Computed values

## TiPt2S6 (P-3m1, No. 164)
r2SCAN+rVV10 results
calculated density: 6.05 g cm⁻³
energy relative to competing phases: 7 meV per atom
cohesive energy per atom: 4.75 eV/atom

## Ca2Zr2S5 (P-3m1)
r2SCAN results
calculated density: 3.57 g cm⁻³
energy relative to competing phases: 136 meV per atom
cohesive energy per atom: 5.36 eV/atom
total DOS at the Fermi energy: 0.51 per eV per atom

## colquiriite-type GaSrLiF6
r2SCAN+rVV10 results
calculated density: 3.95 g cm⁻³
energy relative to competing phases: 0 meV per atom
cohesive energy per atom: 4.80 eV/atom

## pyrite-type silicon diphosphide
r2SCAN results
calculated density: 3.19 g cm⁻³
energy relative to competing phases: 14 meV per atom
cohesive energy per atom: 3.96 eV/atom
total DOS at the Fermi energy: 0.12 per eV per atom

## KNa2Au3H9 (I4/mmm)
r2SCAN results
calculated density: 6.11 g cm⁻³
energy relative to competing phases: 42 meV per atom
cohesive energy per atom: 2.45 eV/atom

## Ca2Si (dicalcium silicide) (P-3m1, No. 164)
HSE06+D3 results
calculated density: 2.21 g cm⁻³
energy relative to competing phases: 346 meV per atom
experiment: Ca2Si (Pnma): density = 2.12 g/cm³ (X-ray density)

## spinel Sc2ZnO4
r2SCAN results
calculated density: 4.38 g cm⁻³
energy relative to competing phases: 41 meV per atom
cohesive energy per atom: 6.17 eV/atom

## RuMg2H6 (Fm-3m, No. 225)
r2SCAN results
calculated density: 3.59 g cm⁻³
energy relative to competing phases: -94 meV per atom
cohesive energy per atom: 3.04 eV/atom

## dolomite-type barium titanium borate
r2SCAN results
calculated density: 4.18 g cm⁻³
energy relative to competing phases: -8 meV per atom
cohesive energy per atom: 6.67 eV/atom

## AlMgRbF6 (Imma, No. 74)
r2SCAN+rVV10 results
calculated density: 3.42 g cm⁻³
energy relative to competing phases: -13 meV per atom
cohesive energy per atom: 5.07 eV/atom

## SbAs3Te6 (P3m1, No. 156)
optB86b-vdW results
calculated density: 6.23 g cm⁻³
energy relative to competing phases: 16 meV per atom

## SnTlPTe (Cmc2_1, No. 36)
r2SCAN+rVV10 results
calculated density: 6.57 g cm⁻³
energy relative to competing phases: 93 meV per atom
cohesive energy per atom: 3.10 eV/atom
total DOS at the Fermi energy: 0.05 per eV per atom

## BaBr2F (Cmce, No. 64)
r2SCAN+rVV10 results
calculated density: 4.78 g cm⁻³
energy relative to competing phases: 29 meV per atom
cohesive energy per atom: 4.10 eV/atom

## AlSiSbTe (P3m1, No. 156)
r2SCAN results
calculated density: 4.02 g cm⁻³
energy relative to competing phases: 88 meV per atom
cohesive energy per atom: 3.46 eV/atom

## GaCa2N (Cmcm, No. 63)
r2SCAN+rVV10 results
calculated density: 3.39 g cm⁻³
energy relative to competing phases: 56 meV per atom
cohesive energy per atom: 3.86 eV/atom
total DOS at the Fermi energy: 0.31 per eV per atom

## Sn3CaF8 (Ia-3, No. 206)
r2SCAN+rVV10 results
calculated density: 4.32 g cm⁻³
energy relative to competing phases: 23 meV per atom
cohesive energy per atom: 4.53 eV/atom

## ThTe3 (Cmcm)
r2SCAN+rVV10 results
calculated density: 8.01 g cm⁻³
energy relative to competing phases: 46 meV per atom
cohesive energy per atom: 4.56 eV/atom
total DOS at the Fermi energy: 0.30 per eV per atom
experiment: ThTe3 (monoclinic, P21/m): density = 7.44 g/cm³ (X-ray)

## Nb2CS MAX phase
r2SCAN results
calculated density: 6.91 g cm⁻³
energy relative to competing phases: 17 meV per atom
cohesive energy per atom: 6.80 eV/atom
total DOS at the Fermi energy: 0.44 per eV per atom

## CsLuCdTe3 (Cmcm)
r2SCAN results
calculated density: 5.92 g cm⁻³
energy relative to competing phases: -9 meV per atom
cohesive energy per atom: 3.40 eV/atom
experiment: density = 6.106 g/cm³ (orthorhombic, calculated from X-ray cell)

## IrTi3N (I4/mcm, No. 140)
PBE results
calculated density: 8.50 g cm⁻³
energy relative to competing phases: -25 meV per atom
cohesive energy per atom: 6.86 eV/atom
total DOS at the Fermi energy: 0.44 per eV per atom

## ZrPtAl (P-62m)
r2SCAN results
calculated density: 9.78 g cm⁻³
energy relative to competing phases: -74 meV per atom
cohesive energy per atom: 6.13 eV/atom
total DOS at the Fermi energy: 0.65 per eV per atom

## BaLiSb (P-6m2, No. 187)
r2SCAN+rVV10 results
calculated density: 4.65 g cm⁻³
energy relative to competing phases: 19 meV per atom
cohesive energy per atom: 3.34 eV/atom

## ordered Ta0.5Nb0.5OCl2 (C2, No. 5)
r2SCAN+rVV10 results
calculated density: 4.65 g cm⁻³
energy relative to competing phases: 25 meV per atom
cohesive energy per atom: 5.40 eV/atom

## ZrLuS2 (R-3m, No. 166)
r2SCAN results
calculated density: 7.38 g cm⁻³
energy relative to competing phases: 151 meV per atom
cohesive energy per atom: 5.81 eV/atom
total DOS at the Fermi energy: 0.44 per eV per atom